trigonal Co1 Ir1 O6 Sr1 [P312, #149] | DFT-r2SCAN | c<sub>33</sub>: 110.9 GPa | c<sub>44</sub>: 36.92 GPa | Poisson's ratio (Voigt–Reuss–Hill average): 0.322 | longitudinal acoustic velocity (polycrystalline average): 5.185 km/s | v<sub>t</sub> (polycrystal): 2.656 km/s | Debye temperature from elastic constants: 377.1 K
trigonal Nb1 S3 Se1 Sn1 [P3m1, #156], P<sub>S</sub> center (site 6 of 6), site fraction 1/18 | r2SCAN-L (remark: doubtful: it includes the strain energy of another functional's geometry) | ΔE<sub>sub</sub>: 1.25 eV
monoclinic Al1 As1 B2 P2(100) surface [C2, #5], 15.4 Å thick | vdW-DF3-opt1 | calculated band gap: 0.49 eV
tetragonal Ag1 Au2 Mn1(100) surface [I-4m2, #119], 4.0 Å thick | TASK (remark: doubtful) | near-Fermi-level density of states (DOS, window half-width ≈ 0.2 eV): 0.335 states/eV per atom | spin polarization around the Fermi energy: 1.00 %
Au2Cu3 [R-3m], (0001) surface, 7.1 Å film | r2SCAN+rVV10 (remark: doubtful) | WF: 4.76 eV
cubic Mg3 N2 [Ia-3, #206], Pt<sub>Mg</sub> center, site fraction 1/24 | DFT-HSE06 | ΔE<sub>sub</sub>: 3.74 eV
hexagonal Au1 Cu1 Si2 Y2(11-20) surface [P-6m2, #187], 6.3 Å thick | r2SCAN+SOC | WF: 4.24 eV
monoclinic Ag2 Au5 Zn5 [C2/m, #12], V<sub>Au</sub><sup>0</sup> center (next to 2 Ag, 3 Au and 7 Zn), 36-atom supercell | DFT-r2SCAN | average outward relaxation of the first-neighbor shell around the defect: -0.085 Å | largest displacement of a host atom: 0.355 Å
monoclinic Ge4 Ni3 Pt1 [Pm, #6] | DFT-PBEsol | formation energy: -0.40 eV/atom
monoclinic In1 Ni6 Sc8 Sn1 [P2/m, #10] | OFR2 (remark: doubtful: it includes the strain energy of another functional's geometry) | formation energy: -0.47 eV/atom
orthorhombic B1 Pd1 Pt2 [Cmcm, #63] | TM | near-Fermi-level density of states (DOS, window half-width ≈ 0.2 eV): 0.478 states/eV per atom
In5Ga2P4As3 [Cm], neutral As vacancy (site 3 of 3), 42-atom cell | DFT-r2SCAN | average outward relaxation of the first-neighbor shell around the defect: -0.264 Å | largest displacement of a host atom: 0.468 Å
tetragonal Al2 Au2 Zr1(100) surface [P4/nmm, #129], 6.1 Å thick | DFT-PBEsol | near-Fermi-level density of states (DOS, window half-width ≈ 0.2 eV): 0.667 states/eV per atom
stannite Cu<sub>2</sub>HgSiTe<sub>4</sub> [I-42m, #121], Mo<sub>Cu</sub> center, site fraction 1/8 | DFT-PBEsol | calculated gap between the highest occupied and lowest unoccupied levels: 0.000 eV
Y2Ta2C3 [C2/m], (001) surface, 16.3 Å film | DFT-HSE06 | near-Fermi-level density of states (DOS, window half-width ≈ 0.2 eV): 0.329 states/eV per atom
monoclinic Ag1 Bi1 O8 W2 [C2/m, #12], H<sub>i</sub><sup>0</sup> center, 24-atom supercell | r2SCAN+D3(BJ) (remark: doubtful: the result may have an error that comes from the set-up or the analysis) | maximum site-projected spin moment: 0.392 Bohr magnetons
LaFeCoB2 [I-4m2] | DFT-PBEsol (remark: without LO-TO splitting) | highest phonon wavenumber at q = 0 (without LO–TO splitting): 634 1/cm
monoclinic La1 O2 [C2/m, #12] | MVS | calculated lowest direct bandgap: 4.181 eV
orthorhombic Ca1 Mg2 Mn1 Se4 [Fmmm, #69] | DFT-r2SCAN | maximum site-projected spin moment: 4.483 Bohr magnetons
orthorhombic Mo1 Nb2 W2(110) surface [Fmm2, #42], 6.5 Å thick | PET-OMat-S (machine-learned potential) | surface energy: 2.90 J m⁻²
tetragonal Ga2 Pt9 Ta1 [P4/mmm, #123], V<sub>Ga</sub><sup>0</sup> center, 24-atom supercell | DFT-HSE06 | near-Fermi-level density of states (DOS, window half-width ≈ 0.4 eV): 0.454 states/eV per atom
tetragonal Cr1 Mn2 Ni1(110) surface [P4/mmm, #123], 6.1 Å thick | PET-OMat-S (machine-learned potential) | surface energy: 2.02 J m⁻²
SiO2 [C2/m], C substituting for O (site 8 of 8), 1 in 24 | SCAN+rVV10 | total spin magnetic moment of the cell: 2 Bohr magnetons | maximum site-projected spin moment: 0.875 Bohr magnetons
orthorhombic Mg1 S2 Se1 Zn2(010) surface [Imm2, #44], 11.8 Å thick | SOGGA | valence band maximum below the vacuum level: 5.86 eV
trigonal Au7 Pd2 [P-31m, #162] | DFT-r2SCAN | average volume per atom: 17.0 Å³/atom
tetragonal Pd1 Pt4 Ti5(110) surface [P4/mmm, #123], 3.9 Å thick | DFT-HSE06 | near-Fermi-level density of states (DOS, window half-width ≈ 0.2 eV): 0.813 states/eV per atom
orthorhombic Ga4 La1 Sc2(100) surface [Immm, #71], 6.1 Å thick | DFT-HSE06 | calculated band gap: 0.00 eV
monoclinic B3 C4 Lu4 [P2/m, #10], Se<sub>C</sub> center (site 2 of 2), site fraction 1/16 | r2SCAN-L | near-Fermi-level density of states (DOS, window half-width ≈ 0.4 eV): 0.207 states/eV per atom
tetragonal Mo1 N1 Ta1 [P4/nmm, #129], Sc<sub>Ta</sub> center, site fraction 1/8 | DFT-HSE06 | ΔE<sub>sub</sub>: -1.59 eV
tetragonal As1 Mn1 O8 Y2 [I-4m2, #119], V<sub>O</sub><sup>0</sup> center (next to 1 Mn), 36-atom supercell | DFT-r2SCAN | calculated gap between the highest occupied and lowest unoccupied levels: 0.619 eV
tetragonal Bi1 La1 Y1(100) surface [I4/mmm, #139], 8.9 Å thick | HSEsol+SOC (remark: doubtful: it includes the strain energy of another functional's geometry) | surface energy: 0.94 J m⁻²
trigonal Mo3 N4 Nb1 [P3m1, #156], C<sub>N</sub> center (site 4 of 8), doped with 12.5% carbon | rMS-RPBEl | near-Fermi-level density of states (DOS, window half-width ≈ 0.4 eV): 0.403 states/eV per atom